DFT results

* glassy Ge<sub>34</sub>Sb<sub>13</sub>Te<sub>23</sub>Se<sub>30</sub>: r2SCAN (remark: a learned potential made the glass) static dielectric constant ε<sub>0</sub> 23.9
* glassy (In<sub>2</sub>O<sub>3</sub>)<sub>0.515</sub>(SnO<sub>2</sub>)<sub>0.394</sub>(WO<sub>3</sub>)<sub>0.091</sub>: r2SCAN (remark: a learned potential made the glass) static dielectric constant ε<sub>0</sub> 16.5
* glassy (HfO<sub>2</sub>)<sub>0.514</sub>(Ta<sub>2</sub>O<sub>5</sub>)<sub>0.215</sub>(Al<sub>2</sub>O<sub>3</sub>)<sub>0.174</sub>(ZrO<sub>2</sub>)<sub>0.097</sub>: r2SCAN (remark: a learned potential made the glass) static dielectric constant ε<sub>0</sub> 15.8
* glassy Ge<sub>14</sub>As<sub>23</sub>Te<sub>23</sub>S<sub>40</sub>: r2SCAN (remark: a learned potential made the glass) static dielectric constant ε<sub>0</sub> 10.6
* glassy (ZnO)<sub>0.794</sub>(WO<sub>3</sub>)<sub>0.148</sub>(In<sub>2</sub>O<sub>3</sub>)<sub>0.058</sub>: r2SCAN (remark: a learned potential made the glass) static dielectric constant ε<sub>0</sub> 14.3
* amorphous Sn65In22Al13 oxide: r2SCAN (remark: a learned potential made the glass) static dielectric constant ε<sub>0</sub> 14.2
* glassy (Ta<sub>2</sub>O<sub>5</sub>)<sub>0.557</sub>(ZrO<sub>2</sub>)<sub>0.361</sub>(Sc<sub>2</sub>O<sub>3</sub>)<sub>0.082</sub>: r2SCAN (remark: a learned potential made the glass) static dielectric constant ε<sub>0</sub> 20.6
* glassy (BaO)<sub>0.565</sub>(HfO<sub>2</sub>)<sub>0.305</sub>(Ta<sub>2</sub>O<sub>5</sub>)<sub>0.13</sub>: r2SCAN (remark: a learned potential made the glass) static dielectric constant ε<sub>0</sub> 14.4